Computed values

When cleavage through a sheet of interstitial H in the (111) plane of Al (Fm-3m) (14.52 H per nm² or 1 per primitive cell of the plane, neutral cell, cut between atomic planes 2.30 Å apart) is calculated with r²SCAN (remark: the guests by themselves already part the crystal), the change in the relaxed work of separation per H atom (its segregation energy from the crystal to the new surface, negative if it embrittles) is -0.36 eV and the relative change in the relaxed work of separation (from the pure crystal's) is -44.2 %.